Calculated properties

| compound | case | method | remark | result |
|---|---|---|---|---|
| amorphous phase of In-Ga-Zn-O with 3:1:2 cation stoichiometry | Ga atom (bonded to 5 O; 2.38 Å from the defect) at an O vacancy holding one H (charge -1; as H on metal; the missing O was bonded to 2 In and 1 Ga; nearest metals In at 2.0 Å, In at 2.3 Å, Ga at 2.4 Å, Ga at 3.0 Å and Zn at 3.5 Å) | LAK on r2SCAN geometries | such values missed their lab check; a learned potential made the glass; metals trap two of the electrons, and in HSE06 such forms are almost never as stable as charge +1 | quadrupole coupling C_Q of ⁷¹Ga 21.4 MHz |
| SiCl₃ on Si-terminated C54-TiSi₂(111) | - | rev-vdW-DF2 | - | net Bader charge on the adsorbate -0.54 e; work function change on adsorption (one adsorbate per 1.36 nm²) 0.67 eV; highest harmonic wavenumber of the adsorbate 461 cm-1 |